First-principles data

With GGA-PBEsol, we obtain for monoclinic Ga2S3 (Cc) a mean electron effective mass of 0.23 electron masses.
Calculations on monoclinic YScTi2O7 (C2) (+2% uniaxial strain along [100]) with GGA-PBEsol (remark: doubtful) yield a mean electron effective mass of 3.59 electron masses.
With r2SCAN+D3(BJ), we obtain for RuO4 (C2/c) (at 2 GPa) a mean electron effective mass of 2.51 electron masses.
Calculations on Ag2PbSnSe4 (I-4) with GGA-PBE yield a mean electron effective mass of 0.41 electron masses.
With PBE+D3, we obtain for rhombohedral In4Al3P3As4 (R3m) a mean electron effective mass of 0.06 electron masses.
With r²SCAN, we obtain for a 2D form of ordered W0.5Mo0.5Te2 (-0.8% biaxial strain in its plane) a mean electron effective mass of 0.42 electron masses.
With r²SCAN, we obtain for monoclinic silicon dioxide (Cc) (-1.5% uniaxial strain along [100]) a mean electron effective mass of 0.56 electron masses. Experimentally, SiO2 (amorphous) has an electron mass of 0.5 m_e (film, tunnelling effective mass, thermally grown thin oxide, Fowler-Nordheim tunnelling).
With GGA-PBEsol, we obtain for monoclinic Ga2AlBN4 (Pm) (-1% biaxial strain in the (001) plane) a mean electron effective mass of 0.36 electron masses.
Calculations on cubic magnesia (Fm-3m) (-1.5% uniaxial strain along [111]) with GGA-PBE yield a mean electron effective mass of 0.34 electron masses.
Calculations on monoclinic ordered LiTa0.5Nb0.5O3 (C2) (+0.75% biaxial strain in the (001) plane) with GGA-PBE (remark: doubtful) yield a mean electron effective mass of 3.36 electron masses.
With r²SCAN, we obtain for monoclinic TaNbO5 (Pm) (+2% biaxial strain in the (001) plane) (remark: doubtful) a mean electron effective mass of 0.47 electron masses.
Calculations on CaZnTi2O6 (P4/mmm) with GGA-PBE yield a mean electron effective mass of 0.39 electron masses.
With r²SCAN, we obtain for orthorhombic Pb2SnTiO6 (Amm2) a mean electron effective mass of 0.37 electron masses.
Calculations on BaSrTi2O6 (Amm2) with GGA-PBEsol yield a mean electron effective mass of 0.62 electron masses.
With GGA-PBE, we obtain for wurtzite-stannite Cu2MnGeS4 (+4.5% shear strain between [001] and [100]) (remark: doubtful: the gap is so narrow that the bands may be inverted) a mean electron effective mass of 1.41 electron masses.
With DFT-LDA, we obtain for trigonal Sn3SSe5 (P3m1) (-1.5% uniaxial strain along [0001]) (remark: doubtful: the gap is so narrow that the bands may be inverted) a mean electron effective mass of 0.25 electron masses.
With DFT-LDA, we obtain for CdZn4Te5 (I-4m2) (+1% uniaxial strain along [001]) a mean electron effective mass of 0.08 electron masses.
With r²SCAN, we obtain for ZnAl2O4 spinel (Fd-3m) a mean electron effective mass of 0.37 electron masses.
With GFN1-xTB (tight binding), we obtain for monoclinic ordered MoS1.5Se0.5 (C2/m) (+1.6% biaxial strain in the (100) plane, other dimensions held) a mean electron effective mass of 0.93 electron masses.
Calculations on monoclinic PbCdSn2S4 (C2/m) with DFT-LDA (remark: doubtful: the gap is so narrow that the bands may be inverted) yield a mean electron effective mass of 0.22 electron masses.
With r²SCAN, we obtain for β-Si3N4 (P63/m) (at 3 GPa) a mean electron effective mass of 0.49 electron masses. Experimentally, Si3N4 (amorphous) has an electron mass of 0.5 m_e (film, approximate value).
With GGA-PBE, we obtain for triclinic Cs2Li2SiO4 (P-1) (-1.2% biaxial strain in the (100) plane) a mean electron effective mass of 0.46 electron masses.
Calculations on 14H-silicon carbide (P3m1) (-3.6% biaxial strain in the (0001) plane) with GFN1-xTB (tight binding) yield a mean electron effective mass of 0.63 electron masses. Experimentally, unstrained SiC (alpha, wurtzite, P63mc) has an electron mass of 0.6 m_e (300 K).
With r²SCAN, we obtain for HfGeO4 (P-4m2) (at 8 GPa) a mean electron effective mass of 0.28 electron masses.
With r²SCAN, we obtain for trigonal ordered CdS0.25Se0.25Te0.5 (P3m1) a mean electron effective mass of 0.10 electron masses.
With GGA-PBEsol, we obtain for cubic strontium magnesium tungstate (Fm-3m) (remark: doubtful) a mean electron effective mass of 1.07 electron masses.
With r²SCAN, we obtain for tetragonal ordered Zr0.25Ti0.75O2 (P-4m2) (-3.6% biaxial strain in the (110) plane) a mean electron effective mass of 0.69 electron masses.
With WC, we obtain for SnSi2O6 (C2) (at 9 GPa) (remark: doubtful: it relaxed to a cell whose proportions differ from the given one's by over 8%) a mean electron effective mass of 0.44 electron masses.
Calculations on orthorhombic LaTaSe4 (Cmc21) with r²SCAN yield a mean electron effective mass of 0.46 electron masses.
Calculations on tetragonal NaLaHf2O6 (P4/mmm) (on the lattice of NaLaTi2O6) with GGA-PBE yield a mean electron effective mass of 0.54 electron masses.
Calculations on rhombohedral ordered W0.5Mo0.5S2 (R3m) (+1.5% uniaxial strain along [1-100]) with PBE+D3(BJ) (remark: doubtful) yield a mean electron effective mass of 0.67 electron masses.
Calculations on trigonal NaLiSO (P3m1) with GGA-PBE (remark: doubtful: the gap is so narrow that the bands may be inverted) yield a mean electron effective mass of 0.55 electron masses.